Computed values

Y4Si2SeS (space group R3m)
functional: GGA-PBEsol
energy of formation: -1.28 eV per atom

Sr2Pd4As3Pb (space group P-4m2, no. 115)
functional: LAK
density of states within about 0.2 eV of the Fermi level: 0.537 states/eV per atom

Zr2PdS6 (space group P-1, no. 2), in the Ti2PdS6 lattice
functional: SCAN0
calculated smallest direct gap: 1.709 eV

Li8Cu (space group I4/mmm, no. 139), -2% (100) biaxial strain
functional: BEEF-vdW
density of states within about 0.2 eV of the Fermi level: 0.442 states/eV per atom

Cu5InF8 (space group R-3m, no. 166)
functional: LDA
volume: 11.8 Å³ per atom

Mo8Cr (space group I4/mmm, no. 139), -1% (001) biaxial strain
functional: GGA-PBEsol
volume: 14.7 Å³ per atom

Cd3HgSeTe3 (space group P3m1)
functional: GGA-PBEsol
lattice constant a: 4.525 Å
lattice constant c: 14.80 Å
density: 6.324 g/cm³
mean distance to the nearest neighbour: 2.747 Å

SiC2N4 (space group Pn-3m, no. 224)
functional: HSE
volume: 20.9 Å³ per atom

WNi7 (space group Fm-3m, no. 225)
functional: SevenNet-l3i5 (machine-learned potential)
energy of formation: -0.05 eV per atom

Rh2CoSi (space group I4/mmm, no. 139)
functional: LDA
magnetocrystalline anisotropy per volume (positive for an easy axis): -2.385 MJ/m³
orbital moment of the most magnetic element: 0.100 μB
Poisson's ratio (Hill average): 0.342
longitudinal speed of sound in a polycrystal: 6.221 km/s
transverse speed of sound in a polycrystal: 3.052 km/s
elastic Debye temperature: 445.6 K

Ca3NiMnO6 (space group R-3c, no. 167), ε_biax = -3.6% in the (11-20) plane, all other strains zero
functional: GGA-PBEsol
remark: not the ground state
onset of strong absorption (10 per μm): 2.975 eV
reflectance at 589 nm: 18.74 %
refractive index at 589 nm: 2.509
extinction coefficient at 589 nm: 0.190
refractive index at 193 nm: 2.145
extinction coefficient at 193 nm: 0.979

MnAl6Sn2 (space group P-62m, no. 189)
functional: r²SCAN+rVV10
energy of formation: 0.06 eV per atom

In2SbTe3 (space group P-3m1, no. 164)
functional: rev-vdW-DF2
density of states within about 0.4 eV of the Fermi level: 0.334 states/eV per atom

Mo3Mg (space group Pm-3n, no. 223)
functional: PET-OMat-S (machine-learned potential)
longitudinal speed of sound in a polycrystal: 5.013 km/s
transverse speed of sound in a polycrystal: 1.741 km/s
elastic Debye temperature: 234.1 K

MnFe3S4 (space group P-42m, no. 111)
functional: PBEsol+DMFT
calculated band gap: 0.00 eV

LuAgO2 (space group P63/mmc), +2.25% shear strain between [0001] and [1-100]
functional: r²SCAN
mean electron mass: 0.52 electron masses

LiICl2 (space group P63/mmc, no. 194), at p = 1 GPa
functional: rSCAN
hole mass (harmonic mean over directions): 0.837 m_e

MnPd2 (space group Pnma, no. 62)
functional: LDA
net moment: 0.00 μB per atom

GeGaSbSe (space group P3m1, no. 156)
functional: LDA
volume: 25.4 Å³ per atom

CaMn2P2 (space group I4/mmm, no. 139), ISPIN = 1
functional: RPA@PBEsol
remark: doubtful: it includes the strain energy of another functional's geometry
energy relative to the ferromagnetic start: 57.18 meV per Mn atom

Pb4MgSeTe4 (space group I4/mmm, no. 139)
functional: LDA
calculated smallest direct gap: 0.914 eV

Bi4Ti3O12 (space group I4/mmm, no. 139)
functional: r²SCAN+D3(BJ)
calculated band gap: 2.09 eV
experiment: Bi4Ti3O12 (phase not stated): band gap 3.1 eV

Ta2SnSi3C6 (space group P1)
functional: r²SCAN
density of states within about 0.4 eV of the Fermi level: 0.236 states/eV per atom

C2H9N4O4As (space group Cc), at 1 GPa
functional: TM
calculated band gap: 5.01 eV

GaAlBSb3 (space group Cm, no. 8)
functional: GW (G0W0@r²SCAN)
calculated band gap: 0.73 eV

CaGeTe2O8 (space group R-3m, no. 166)
functional: MACE-MPA-0 (machine-learned potential)
lowest optical phonon at the zone centre (negative if imaginary): -137.8 cm⁻¹

PdSnSe4 (space group C2/m, no. 12), initial structure: C2/m
functional: rVV10
shear modulus (Hill average): 18.06 GPa
Young's modulus (Hill average): 47.85 GPa
Poisson's ratio (Hill average): 0.325

MnGe2 (space group P4/mmm, no. 123), moments aligned ferromagnetically
functional: GGA-PBEsol
volume: 14.5 Å³ per atom

Fe2Mn (space group C2/m, no. 12), +3% [010] uniaxial strain
functional: GGA-PBEsol
lattice constant a: 7.613 Å
lattice constant b: 3.548 Å
lattice constant c: 2.426 Å
density: 8.815 g/cm³
mean distance to the nearest neighbour: 2.416 Å
shortest distance from Mn to its first shell of neighbours: 2.416 Å

Cd3MnTe4 (space group R3m, no. 160)
functional: SevenNet-l3i5 (machine-learned potential)
bulk modulus: 37 GPa

AlNbO4 (space group Cmcm, no. 63), in the AlVO4 lattice
functional: DD-RSH-CAM
calculated band gap: 6.55 eV

Zr8OsRu (space group P-1, no. 2), -1.6% [001] uniaxial strain
functional: PET-OMat-S (machine-learned potential)
volume: 20.7 Å³ per atom